Crystal & Space group & Functional & Remark & Semi-local surface gap normalised to the bulk value, E$_{g}$,surf/E$_{g}$,bulk [%] \\
\hline
Be$_{2}$GeSiP$_{4}$ & I-4 & derived from a search for surface states (r²SCAN) & - & 70 \\
InScN$_{2}$ & Pmc2$_{1}$ & derived from a search for surface states (r²SCAN) & may differ on a face or cut of like energy & 71 \\
ZrBaN$_{2}$ & P4/nmm & derived from a search for surface states (r²SCAN) & - & 90 \\
BCTSe & Ama2 & derived from a search for surface states (r²SCAN) & may differ on a face or cut of like energy & 0.00 \\
La$_{4}$Ba$_{3}$O$_{9}$ & R3 & derived from a search for surface states (r²SCAN) & may differ on a face or cut of like energy; a learned potential puts a cut that couldn't be used 0.19 J/m² lower & 69 \\
calcite lutetium orthoborate & R-3c & derived from a search for surface states (r²SCAN) & - & 86 \\
Bi3AlO6 & Cmc21 & derived from a search for surface states (r²SCAN) & the crystal distorts in a learned potential & 91 \\
AlMg$_{2}$AgTe$_{4}$ & I-42m & derived from a search for surface states (r²SCAN+rVV10) & may differ on a face or cut of like energy & 94 \\
Cu$_{2}$SrGeSe$_{4}$ & Ama2 & derived from a search for surface states (r²SCAN) & may differ on a face or cut of like energy & 0.00 \\
Cu2Ga2Te3S & C2 & derived from a search for surface states (r²SCAN) & may differ on a face or cut of like energy & 100 \\
BaGe$_{2}$P$_{2}$ & P4$_{2}$mc & derived from a search for surface states (r²SCAN+rVV10) & may differ on a face or cut of like energy & 69 \\
Ca$_{2}$BiO$_{6}$As & Cmc2$_{1}$ & derived from a search for surface states (r²SCAN) & may differ on a face or cut of like energy & 94 \\
ilmenite-type zinc metagermanate & R-3 & derived from a search for surface states (r²SCAN) & - & 100 \\
ZrMgN$_{2}$ & R-3m & derived from a search for surface states (r²SCAN) & - & 91 \\
Bi3NbO7 & C2221 & derived from a search for surface states (r²SCAN) & may differ on a face or cut of like energy & 98 \\
V$_{3}$GaO$_{9}$ & P2$_{1}$/m & derived from a search for surface states (r²SCAN) & a learned potential puts a cut that couldn't be used 0.18 J/m² lower; the crystal distorts in a learned potential & 92 \\
orthorhombic calcium zirconium oxide & - & derived from a search for surface states (r²SCAN) & may differ on a face or cut of like energy & 78 \\
Zr$_{4}$Bi$_{2}$O$_{11}$ & C2/c & derived from a search for surface states (r²SCAN) & - & 93 \\
Ti$_{2}$CaRaO$_{6}$ & P4/mmm & derived from a search for surface states (r²SCAN) & may differ on a face or cut of like energy & 88 \\
Al$_{7}$GaN$_{8}$ & Cm & derived from a search for surface states (r²SCAN) & may differ on a face or cut of like energy & 67 \\
Ti3SnO8 & P2 & derived from a search for surface states (r²SCAN) & - & 89 \\
BaNb2O6 & Pmma & derived from a search for surface states (r²SCAN) & may differ on a face or cut of like energy; the crystal distorts in a learned potential & 100 \\
Ga$_{3}$ScN$_{4}$ & Cm & derived from a search for surface states (r²SCAN) & may differ on a face or cut of like energy & 74 \\
aluminium arsenite & R-3 & derived from a search for surface states (r²SCAN) & - & 100 \\
zinc orthogermanate & Pnma & derived from a search for surface states (r²SCAN) & - & 83 \\
Zn$_{2}$BaO$_{3}$ & Cmc2$_{1}$ & derived from a search for surface states (r²SCAN) & may differ on a face or cut of like energy & 99 \\
ZnMg$_{3}$Se$_{4}$ & P-43m & derived from a search for surface states (r²SCAN+rVV10) & - & 98 \\
Cu2MgSiSe4 & Pmn21 & derived from a search for surface states (r²SCAN) & - & 100 \\
iridarsenite (iridium diarsenide) & - & derived from a search for surface states (r²SCAN+rVV10) & may differ on a face or cut of like energy & 36 \\
zircon-type ScVO4 & I41/amd & derived from a search for surface states (r²SCAN) & - & 87 \\
MgAg$_{2}$SiSe$_{4}$ & I-42m & derived from a search for surface states (r²SCAN) & - & 100 \\
Ta$_{3}$InO$_{9}$ & P2$_{1}$/m & derived from a search for surface states (r²SCAN) & - & 82 \\